DFT results

r2SCAN+rVV10 with HSE06 band edges predicts that Se-site N in monoclinic AgInSeS (space group Cc, #9) has a full width at half maximum of the emission band at 300 K for electron capture at charge 0 of 0.22 eV. r2SCAN with HSE06 band edges predicts that As-site O in monoclinic ordered CdSiAs0.5P1.5 (space group C2, #5) (remark: further charges may be stable) has an emission FWHM at 300 K for hole capture in charge state -1 of 0.50 eV.